Computed values

Ru(C2H5)/Ru(10-11) adsorption system by rev-vdW-DF2 (remark: this method missed its lab check) → formation energy w.r.t. Ru(s) + CH4(g) + H2(g) 1.28 eV